## perovskite BaTiO₃ with 1 K at Ba sites and 1 Ta at Ti sites among 8 formula units, one SQS model, zero stress, Cm phase, pseudocubic setting a ≤ b ≤ c, monodomain state at 0 K, mechanically clamped
DFT-PBEsol results
remark: the same calculation in r2SCAN+rVV10 missed its lab check; the cell is polar, so this may be a frozen ferroelectric's response
average static dielectric constant: 55.1
εa(0): 56.4
static permittivity in the b direction: 56.4
static permittivity parallel to the c axis: 52.6

## (In, Nb) co-doped SrZrO₃ perovskite (1 In and 1 Nb on Zr sites per 8 f.u.), lowest-energy ordering found, zero-stress cell, space group P1̄, pseudocubic lattice parameters a ≤ b ≤ c, single domain at 0 K under fixed strain
DFT-PBEsol results
remark: the same calculation in r2SCAN+rVV10 missed its lab check
average static dielectric constant: 43.1
εa(0): 48.9
static permittivity in the b direction: 46.8
static permittivity parallel to the c axis: 33.7

## polar orthorhombic (Pca21) HfO2 with Ca on 3.12% of the cation sites and W on 3.12% of the cation sites, stress-free, one quasi-random Hf30CaWO64 cell
DFT-r2SCAN results
mean strain-clamped static permittivity, electronic plus ionic: 22.6
static dielectric constant along the long a axis at fixed strain: 19.9
κ along b (static, fixed strain): 24.5
static dielectric constant parallel to the polarization axis c at constant strain: 23.3

## HfO₂ in the polar orthorhombic Pca2_1 structure with Ca replacing 3.12% of the cations and O vacancies on 1.56% (compensating) and 1.56% (uncompensated) of the O sites, cell and ions relaxed to zero stress, single Hf₃₁CaO₆₂ SQS cell
r2SCAN+rVV10 results
remark: not checked against measurements
mean strain-clamped static permittivity, electronic plus ionic: 21.0
mean electronic dielectric constant: 4.83
static dielectric constant along the long a axis at fixed strain: 18.7
κ along b (static, fixed strain): 22.3
static dielectric constant parallel to the polarization axis c at constant strain: 22.0